Q: What does SevenNet-l3i5 (machine-learned potential) give for the wurtzite InAs (10-10) surface (14.9 Å film)?
A: The specific surface energy is 0.42 J/m2.
When InAs (F-43m) is measured, the surface energy is 0.43 J/m² (single crystal, (110) face, indentation).

Task: estimate the PBE result for the AlSc<sub>2</sub>N<sub>3</sub> (100) surface (space group Cmc2<sub>1</sub>) (16.0 Å film) (remark: doubtful: it includes the strain energy of another functional's geometry).
Answer: specific surface energy 1.40 J/m2

Q: What does PBEsol give for the (010) surface of MnCoP (space group Pnma) (5.1 Å film)?
A: The specific surface energy is 2.51 J/m2.

Q: What does WC give for the (10-10) surface of wurtzite GaSb (space group P63mc) (14.9 Å film) (remark: doubtful: it includes the strain energy of another functional's geometry)?
A: The specific surface energy is 0.47 J/m2.

Task: estimate the r²SCAN result for the ZnPd<sub>4</sub>Mn (010) surface (space group P2<sub>1</sub>/m) (8.3 Å film) (remark: not the ground state; doubtful: it includes the strain energy of another functional's geometry).
Answer: specific surface energy 1.57 J/m2

Q: What does MACE-MPA-0 (machine-learned potential) give for the WHfTe<sub>8</sub> (100) surface (space group P422) (6.5 Å film)?
A: The specific surface energy is 0.11 J/m2.

Task: estimate the PET-MAD-S 1.6 (machine-learned potential) result for the (100) surface of BiTaTe4 (space group Pmn21) (3.9 Å film).
Answer: specific surface energy 0.19 J/m2

Task: estimate the LDA result for the CuPt-ordered Ga<sub>2</sub>PAs (11-20) surface (6.0 Å film) (remark: doubtful: it includes the strain energy of another functional's geometry).
Answer: specific surface energy 0.98 J/m2